{"formula": "amorphous In-Zn oxide (In:Zn = 2:1)", "case": "O atom (neighbours In at 2.04 Å (which has 5 O), In at 2.16 Å (5 O), In at 2.17 Å (5 O)), defect-free, quenched sample 7", "xc": "LAK ΔSCF on r2SCAN geometries", "remark": "not checked against measurements; a learned potential made the glass", "ΔBE(O 1s) relative to the O mean in the defect-free film [eV]": -0.10}
{"formula": "the gas-phase abstraction Cu(P(CH3)3)(acac) + Cl → Cu(CH3C(O)CHC(CH2)O)(P(CH3)3) + HCl", "case": "acac: acetylacetonate", "xc": "r2SCAN-D4//ωB97X-D3(BJ)", "remark": "the same calculation in ωB97M-V missed its lab check on transition metals' reaction enthalpies", "ΔrH(298 K) [kJ/mol]": -56.6}
{"formula": "GaN", "case": "Mo at an interstitial site, charge +3, spin 3/2, about Cs symmetry, nucleus: Ga with 4 N at 1.91 to 2.02 Å, 2.81 Å from the atom with the most spin", "xc": "HSE06", "∫(ρ↑ − ρ↓) dV over the atom's Voronoi cell [electrons]": 0.007, "spin-up minus spin-down s occupation in the atom's PAW sphere [electrons]": 0.001, "p-orbital spin population in the atom's PAW sphere [electrons]": -0.006, "d-orbital spin population in the atom's PAW sphere [electrons]": 0.007}
{"formula": "the gas-phase protolysis Ti(N(CH3)2)4 + HI → Ti(N(CH3)2)3I + HN(CH3)2", "xc": "PBE0-D3(BJ)//ωB97X-D3(BJ)", "remark": "the same calculation in ωB97M-V missed its lab check on transition metals' reaction enthalpies", "ΔrH(298 K) [kJ/mol]": -107.4}
{"formula": "non-crystalline InGaZnO4", "case": "reaction Zn-O + NH3 → Zn-NH2 + H-O of one molecule with one Zn-O bond, one typical scissile bond of 1.97 Å, first coordination shell of the attacked Zn: 5 O, of the leaving O: 1 Zn, 3 In at 92°, 115° and 139° from the bond", "xc": "transition-state theory on r2SCAN+rVV10", "remark": "not checked against measurements; a learned potential made the glass; other bonds change too; may be several orders of magnitude too high; the search is unsure in glasses with a metal; includes the molecule's move from another atom, where it may react more easily; the attacked bond doesn't fully break; no tunnelling or back reaction", "intrinsic rate constant at 25 °C with the molecule in place at the bond (log10 of the value in s⁻¹)": -18.0}
{"formula": "a-Si3N4 with NH2 and NH surface densities of 4.3 and 4.3 nm⁻²", "case": "band of the rock of NH2 bonded to Si (the higher in wavenumber of 2 such; one mode per cell) at the reacting site after the step N-H* + Hf(NMe2)4 → N-Hf(NMe2)3* + HNMe2, cell covering 1.2 square nanometres", "xc": "PBEsol", "remark": "not checked against measurements; one small patch, and a learned potential made the glass; the product may have lower forms", "out-of-plane IR intensity per cell [km/mol]": 8.8}
{"formula": "Nb_5 on graphene", "case": "most stable cluster geometry obtained, surface reaction not included", "xc": "rev-vdW-DF2", "remark": "the same calculation in r2SCAN+rVV10 missed its lab check", "island binding energy per atom with respect to well-separated adatoms (> 0 if bound) [eV]": 3.10, "reaction energy for cluster(N) → cluster(N−1) + isolated adatom, all adsorbed [eV]": 4.38, "E_f/atom, referenced to the bulk metal [eV]": 2.58, "energy to split into supported clusters of 3 and 2 atoms [eV]": 4.68}
{"formula": "the reaction Mo(CH2CHCH2)Cp(CO)2* + O* → Mo(CH2CHCH2)(CO)2* + cyclo[CH(O)CHCHCHCH]* on Mo(111)", "xc": "harmonic transition-state theory on r2SCAN+rVV10//rev-vdW-DF2", "remark": "the same calculation in rev-vdW-DF2 missed its lab check on barriers; the barrier may be far too high, as the path may not begin at the reactant's lowest pose; only an estimate, as no saddle converged", "200 °C forward rate constant per site at unit coverages, log10(k/s⁻¹)": -8.9, "300 °C forward rate constant per site at unit coverages, log10(k/s⁻¹)": -4.9, "400 °C forward rate constant per site at unit coverages, log10(k/s⁻¹)": -2.1, "lg(k_rev/s⁻¹) at 300 °C, site-normalised, unit coverages": -1.2}
{"formula": "amorphous In-Ga-Zn oxide (In:Ga:Zn = 4:1:1)", "case": "In atom (bonded to 6 O; 3.07 Å from the defect) at an O vacancy holding one H (charge -1; as H on metal; the missing O was bonded to 3 In; nearest metals In at 1.4 Å, In at 2.2 Å, In at 2.6 Å, In at 3.6 Å and Ga at 3.8 Å)", "xc": "LAK on r2SCAN geometries", "remark": "such values missed their lab check, which had only other elements; a learned potential made the glass; metals trap two of the electrons, and in HSE06 such forms are almost never as stable as charge +1; includes a lasting rearrangement of the glass", "¹¹⁵In quadrupolar coupling constant C_Q [MHz]": 233}
{"formula": "surface reaction of adsorbed MoF6 with adsorbed Si, giving adsorbed MoF5 and SiF, on the mixed Mo/Si-terminated (110) face of tetragonal MoSi2", "xc": "harmonic transition-state theory on RPBE//rev-vdW-DF2", "remark": "a lower path, on which other bonds change too, may exist; the barrier may be too low, as DFT didn't follow the whole path", "200 °C forward rate constant per site at unit coverages, log10(k/s⁻¹)": 5.2, "300 °C forward rate constant per site at unit coverages, log10(k/s⁻¹)": 6.6, "400 °C forward rate constant per site at unit coverages, log10(k/s⁻¹)": 7.6, "lg(k_rev/s⁻¹) at 300 °C, site-normalised, unit coverages": -6.3}
{"formula": "Aurivillius-phase SrBi2Ta2O9", "sg": "Cmc21, orthorhombic", "case": "Au dopant on a Bi site", "xc": "G0W0@r2SCAN + r2SCAN relaxation energies", "remark": "spin-orbit coupling matters here, and is left out; less sure for a partly filled d or f shell; the carriers may be the host's own; a charge may not be stable; the host's gap is unsure; not converged with the cell's size; not checked against measurements", "charge-state transition level (0/3+) referenced to the VBM [eV]": 0.70}
{"formula": "the reaction Rh(cod)(Cp)* → Rh(cod)* + (Cp)* on Rh(111) precovered with 5.7 NH per nm²", "case": "1.57 nm² cell, cod: 1,5-cyclooctadiene", "xc": "harmonic transition-state theory on optB88-vdW//rev-vdW-DF2", "remark": "the same calculation in rev-vdW-DF2 missed its lab check on clean surfaces' barriers; the barrier may be too high, as the path starts above the reactants' lowest state; a lower path may have been missed; may be too fast, as any rise to the separated fragments isn't counted", "log10 kf(200 °C) in s⁻¹": -11.4, "log10 kf(300 °C) in s⁻¹": -7.1, "log10 kf(400 °C) in s⁻¹": -4.1, "log10 of the reactive uptake coefficient at 300 °C, excluding site blocking by the layer": -14.6}
{"formula": "SiHCl3 adsorbed on Ni/Si-terminated NiSi(111) precovered with 1.3 iPr-amd per nm²", "case": "1.54 nm² cell, iPr-amd: N,N'-diisopropylacetamidinate", "xc": "rev-vdW-DF2", "r_max(Cl–Si), adsorbate-internal bonds [Å]": 2.06, "d(Si–H) in the adsorbate [Å]": 1.48}
{"formula": "α-cristobalite SiO2(101) with 4.9 single silanols per nm²", "case": "band of the bend of OH bonded to Hf (mixed with the torsion of OH bonded to Si; one mode per cell) at the reacting site after the step Hf-O-H* + AlMe3 → Hf-O-AlMe2* + CH4 (earlier: HfCl4 binds at O-H and loses Cl as HCl, then H2O replaces the grafted group's Cl with OH, releasing HCl (three times)), 1.6 nm² cell", "xc": "r2SCAN+rVV10", "remark": "not checked against measurements; the product may have lower forms; less sure, as it couples to atoms that were held", "out-of-plane IR intensity per cell [km/mol]": 6.2}
{"formula": "ferroelectric orthorhombic HfO2", "case": "complex formed by a N dopant on an O site and a F dopant on an O site, charge -1, spin 1/2, on the O site with 3 Hf at a mean 2.10 Å and the O site with 4 Hf at a mean 2.18 Å, about C1 symmetry, nucleus: O with 3 Hf at 2.03 to 2.15 Å, 2.15 Å from the atom with the most spin", "xc": "PBEsol on HSE06 geometries", "remark": "this charge is never the stable one; the electron may be partly the host's own", "isotropic part of the ¹⁷O hyperfine tensor [MHz]": -11.5, "axial component of the ¹⁷O hyperfine tensor, (A∥ − A_iso)/2 [MHz]": -4.72, "eQV_zz/h at the ¹⁷O nucleus [MHz]": 1.76, "∫(ρ↑ − ρ↓) dV over the atom's Voronoi cell [electrons]": 0.066}
{"formula": "amorphous Ga-Zn mixed oxide with a molar Ga-to-Zn ratio of 1:5", "case": "Zn atom (neighbours O at 1.90, 1.91 and 1.98 Å; nearest metal Zn at 3.03 Å; 3.19 Å from the defect) at interstitial H (charge +1; as a hydroxyl; nearest metals Zn at 2.5 Å, Zn at 2.6 Å, Zn at 2.6 Å, Zn at 2.7 Å and Zn at 2.7 Å)", "xc": "HSE06 on r2SCAN geometries", "remark": "such values missed their lab check; a learned potential made the glass; includes a lasting rearrangement of the glass", "electric quadrupole interaction constant C_Q(⁶⁷Zn) [MHz]": 50.4, "quadrupole asymmetry parameter η": 0.23}
{"formula": "hydroxylated bixbyite In2O3(111) (3.4 bridging OH nm⁻²)", "case": "reaction O-ZnCl* + H2O → O-Zn(OH)* + HCl (co-reactant's ligand exchange; following O-H* + ZnCl2 → O-ZnCl* + HCl; the grafted Zn is bonded to one O and one OH of the surface), cell cross-section 1.78 nm² parallel to the surface", "xc": "r2SCAN+rVV10", "ΔZPE_ads before reaction [eV]": 0.12, "ZPE contribution to the overall reaction energy, with reactants and products both at infinite separation [eV]": -0.09}
{"formula": "amorphous Ga2O3 (a-Ga2O3)", "case": "O atom (bonded to 3 Ga; 2.70 Å from the defect) at an O vacancy (charge 0; the missing O was bonded to 3 Ga; nearest metals Ga at 1.6 Å, Ga at 1.8 Å, Ga at 2.1 Å, Ga at 3.1 Å and Ga at 3.3 Å)", "xc": "r²SCAN", "remark": "such values missed their lab check; a learned potential made the glass", "¹⁷O quadrupolar coupling constant C_Q [MHz]": 6.01, "quadrupole asymmetry parameter η": 0.47}
{"formula": "gas-phase reaction Hf(CH3O)(MeCp)2(CH3) + cyclo[CH2SiH2CH2SiH2] → Hf(CH2SiH2CH2SiH2OCH3)(MeCp)2(CH3)", "case": "second reactant: a molecular model of a carbosilane ring of two Si; surface modeled: a low-k organosilicate", "xc": "ωB97X-D3(BJ)", "partial charge on the product's hafnium atom (Hirshfeld scheme) [e]": 0.53, "Hirshfeld partial charge on Si at the reaction center of the product [e]": 0.38}
{"formula": "Al(CH3)2Cl adsorbed on the Al-terminated Al3Ti(110) surface pre-covered by 6.4 I nm⁻²", "case": "1.4 nm² of surface per periodic cell", "xc": "r2SCAN+rVV10//rev-vdW-DF2", "remark": "the same calculation in rev-vdW-DF2 missed its lab check on clean surfaces; the surface itself rearranges; the layer rearranges into a lower form than its reference; an adsorbed state may be short-lived", "ΔE_ads (negative for stable adsorption) [eV]": -0.58}
{"formula": "AlAs", "sg": "F-43m, cubic", "case": "Al-site Zn in the core of the 90° Al-core Shockley partial, Burgers vector 1/6⟨112⟩, line along ⟨110⟩, glide plane (111), core structure: glide set, with the double-period reconstruction, one defect per 16.1 Å of line", "xc": "r²SCAN", "remark": "this method missed its lab check in Si", "segregation energy to the dislocation for charge state 0, sign chosen so that positive means attraction [eV]": 0.88}
{"formula": "H2F3⁻ attack on Si(OH)F2-OH in aqueous solution with Si–O bond cleavage", "case": "extra explicit waters: 3, etchant: 1 M, mechanism: associative, path: alternative to the lowest found", "xc": "ωB97M-V/SMD//B3LYP-D4", "remark": "this method missed its lab check", "Gibbs free energy of activation ΔG‡ at 25 °C for the greatest climb from the reactants or any previously reached minimum [kJ/mol]": 30.9}
{"formula": "bare, unpassivated (001) surface of the C54 polymorph of TiSi2", "case": "N atom (in C9H17N2Zr; bonded to 2 C and Zr, and to Ti of the surface) of reacted ZrCp(NMe2)3 (split into C9H17N2Zr (on Si and Ti) and C2H6N (on Ti)), surface coverage 0.64 nm⁻²", "xc": "r2SCAN on r2SCAN+rVV10 geometries", "remark": "the thin slab distorts; the surface is metastable, as it has a lower form; other products may be lower", "Bader effective charge of nitrogen in the ground state [e]": -1.30, "QTAIM charge of N in the presence of the core hole, including the hole's charge [e]": -1.22, "screening electrons gained by the adsorbate with the core hole (Bader count, which overstates charge transfer)": 0.59}
{"formula": "bare Co(0001)", "case": "Cl atom (bonded to Zr, and to 2 Co of the surface; one of 2 alike) of intact adsorbed ZrCl4, coverage 1.19 per nm²", "xc": "RPBE ΔSCF on r2SCAN+rVV10 geometries", "remark": "not checked against measurements", "ΔBE(Cl 2p3/2) vs. Cl bonded to Zr in ZrCl4(g) (adsorbate-free surface work function Φ added) [eV]": -2.18}